C34H30N2NiO12 [P-1] by r2SCAN+rVV10 => electron effective mass along an axis tilted 8 degrees from [110] 2.7 m₀, electron effective mass along an axis tilted 17 degrees from [1−1−1] 20 m₀, electron effective mass along an axis tilted 7 degrees from [01−1] 26 m₀